Crystal & Case & Functional & Remark & Result \\
\hline
oxygen vacancy (V_O) in the vicinity of the β-Ga$_{2}$O$_{3}$($\bar{2}$01)/amorphous Al$_{2}$O$_{3}$ interface & 3.3 Å into the β-Ga$_{2}$O$_{3}$ layer from interface 1, site with 3 gallium neighbours & HSE & one site in one model & net spin moment (charge state 0) 0.00 μB; shortest distance across the vacancy, Ga-Ga (charge state 0) 2.64 Å \\
N_C + H near the 4H-SiC/SiO$_{2}$ interface (polar faces) & distance from interface 1 3.9 Å, within 4H-SiC, (0001) Si-face in contact with SiO$_{2}$ & HSE & one site in one model; the passivant doesn't stay bonded at the defect; its depth differs with its charge & net spin moment (charge state +2) 0.00 μB \\
oxygen vacancy (V_O) in the vicinity of the β-Ga$_{2}$O$_{3}$($\bar{2}$01)/amorphous SiO$_{2}$ interface & 3.8 Å into the β-Ga$_{2}$O$_{3}$ layer from interface 2, site with 3 gallium neighbours & HSE & one site in one model & net spin moment (charge state +2) 0.00 μB; shortest distance across the vacancy, Ga-Ga (charge state +2) 3.48 Å \\
Ga_Mo defect in a free-standing 2H-MoSe$_{2}$ monolayer & - & HSE & the spin is unsure; such sites, shapes and spins missed their lab check & net spin moment (charge +1) 2 μB; net spin moment (charge 0) 3 μB; net spin moment (charge -1) 2 μB \\
interstitial hydrogen near the interfaces of a ZrO$_{2}$/SiO$_{2}$ bilayer dielectric on Si(001) & first SiO$_{2}$/ZrO$_{2}$ interface (no. 2), 2.1 Å into the amorphous SiO$_{2}$, 1 O bonding in the +1 charge state, 1 Zr bonding in the -1 charge state & HSE & one site in one model & net spin moment (charge state -1) 0.00 μB; length of the H atom's shortest bond, to Zr (charge state -1) 1.834 Å; intrinsic atomic orbital (IAO) charge of the H atom (charge state -1) -0.28 e \\
N-vacancy defect near the interface between Al$_{2}$SiO$_{5}$ and GaN(0001) & 0.8 Å into the GaN from interface 2 (N-face (000$\bar{1}$) GaN against Al$_{2}$SiO$_{5}$), site bonded to 3 Ga + 1 Si & HSE & one site in one model & net spin moment (charge state -3) 0.00 μB; shortest distance across the vacancy, Ga-Ga (charge state -3) 2.45 Å \\
interstitial-type O defect near the boundary of non-crystalline SiO$_{2}$ on non-crystalline InGaZnO$_{4}$ & amorphous InGaZnO$_{4}$ layer, 3.7 Å away from interface 1, bonded to 1 oxygen when the charge is +2, and to 2 gallium and 1 indium when it is -2 & HSE & one site in one model; its depth differs with its charge & net spin moment (charge state -1) 1 μB; length of the O atom's shortest bond, to Ga (charge state -1) 1.807 Å; intrinsic atomic orbital (IAO) charge of the O atom (charge state -1) -0.80 e; largest Hirshfeld spin of one atom, on O (charge state -1) 0.49 μB \\
O vacancy with added N near the interface of monoclinic HfO$_{2}$(001) on amorphous SiO$_{2}$ & 0.6 Å from interface 1 on the amorphous SiO$_{2}$ side & HSE & one site in one model; its depth differs with its charge & net spin moment (charge state +2) 1 μB; length of the N atom's shortest bond, to O (charge state +2) 1.347 Å; intrinsic atomic orbital (IAO) charge of the N atom (charge state +2) -0.37 e; largest Hirshfeld spin of one atom, on N (charge state +2) 0.65 μB \\
an O vacancy near the interface of orthorhombic Hf0.5Zr0.5O2(100) on amorphous Al2O3 & 5.1 Å into the amorphous Al2O3 from interface 1, at a site bonded to 3 Al & HSE & one site in one model & net spin moment (charge state 0) 0.00 μB; shortest distance across the vacancy, Al-Al (charge state 0) 2.52 Å \\
missing O atom with H added, near the boundary of amorphous Al$_{2}$O$_{3}$ on amorphous SiO$_{2}$ & 0.5 Å from interface 2 on the amorphous Al$_{2}$O$_{3}$ side & HSE & one site in one model & net spin moment (charge state +1) 0.00 μB; length of the H atom's shortest bond, to Al (charge state +1) 1.685 Å; intrinsic atomic orbital (IAO) charge of the H atom (charge state +1) -0.29 e \\
Ga_Al defect near the Al$_{2}$O$_{3}$-on-Al$_{0.25}$Ga$_{0.75}$N(0001) interface & amorphous Al$_{2}$O$_{3}$ on Al$_{0.25}$Ga$_{0.75}$N(000$\bar{1}$) (N face), interface no. 2, 1.2 Å from the interface into the Al$_{2}$O$_{3}$, nearest neighbours 1 N + 4 O & HSE & one site in one model & net spin moment (charge state +1) 1 μB; length of the Ga atom's shortest bond, to O (charge state +1) 1.839 Å; intrinsic atomic orbital (IAO) charge of the Ga atom (charge state +1) 1.16 e; largest Hirshfeld spin of one atom, on N (charge state +1) 0.72 μB \\
one Br atom on freestanding h-BN monolayer with a 4-atom nanopore (one B and its 3 nearest neighbours missing) & at the TS for diffusion through the layer & r²SCAN+rVV10 & bonds of the sheet break open & net spin moment 1 μB \\